DFT results

short-circuited WSi₂(110)/wurtzite AlN(0001)/WSi₂(110) capacitor, 8 cation planes thick, tetragonal WSi2 strained to fit the film, abrupt single-domain model, polarized from bottom to top, with one N moved from the film's outermost layer into the electrode at the top interface, one per 75 Å², neutral cell by r²SCAN+rVV10 (remark: not checked against measurements; an electrode reconstructed) => energy to move that N into the electrode 4.65 eV, number of electrons that the defect gives the bottom electrode's own atoms (Bader) 0.04, number of electrons that the defect gives the top electrode's own atoms (Bader) -1.80, Bader charge of the moved N -1.96 e, depth of the moved N past the electrode's first metal plane 0.80 Å
Rh(111)/wz-Al₀.₆₇Sc₀.₃₃N(0001)/Rh(111) heterostructure under short-circuit conditions, 8 cation planes thick, ordered alloy with zigzag chains of the rarer cation, fcc Rh strained to fit the film, abrupt single-domain model, polarized from bottom to top, with one N moved from the film's outermost layer into the electrode at the top interface, one per 83 Å², neutral cell by LDA on r²SCAN+rVV10 geometries (remark: not checked against measurements) => energy to move that N into the electrode 2.17 eV
short-circuited TaN(111)/Al₀.₆₇Sc₀.₃₃N(0001)/TaN(111) capacitor with a wurtzite film and Ta-terminated electrodes, 8 cation planes thick, ordered alloy with zigzag chains of the rarer cation, rock-salt TaN strained to fit the film, abrupt single-domain model, polarized from bottom to top, with one N moved from the film's outermost layer into the electrode at the bottom interface, one per 55 Å², neutral cell by PBEsol with a finer k-mesh on r²SCAN+rVV10 geometries (remark: not checked against measurements; the electrode is strained by up to 5.4%; an electrode reconstructed) => energy to move that N into the electrode 1.03 eV
short-circuited RhAl(001)/Al₀.₆₇Sc₀.₃₃N(0001)/RhAl(001) capacitor with a wurtzite film and Rh-terminated electrodes, 8 cation planes thick, ordered alloy with zigzag chains of the rarer cation, CsCl-type RhAl strained to fit the film, abrupt single-domain model, polarized from bottom to top, with one N moved from the film's outermost layer into the electrode at the bottom interface, one per 83 Å², neutral cell by PBEsol with a finer k-mesh on r²SCAN+rVV10 geometries (remark: not checked against measurements; the electrode is strained by up to 5.3%) => energy to move that N into the electrode 3.30 eV